Task: estimate the transition-state theory on optB88-vdW//r²SCAN+rVV10 (no better than guessing on published processes) result for the initial uptake of tetrakis(tert-butoxo)hafnium after the inhibitor acetylacetone (enol) (100 Pa; a layer with a one-molecule gap in each cell wherever it stays) on bare W(110) versus amorphous Si3N4 with 4.3 NH2 and 4.3 NH per nm² (p_precursor = 10 Pa) (remark: r2SCAN+rVV10 missed its lab check on sticking probabilities; first steps on ideal surfaces, not a film's selectivity; one patch of a glass that a learned potential made; the slab has a lower form; this approach missed its lab check on selectivity; uptake on W(110) is rough).
Answer: log10 of the ratio of the uptake rate on W(110) to that on Si3N4 at 250 °C 28.0 and log10 of the ratio of the uptake rate on W(110) to that on Si3N4 at 350 °C 23.4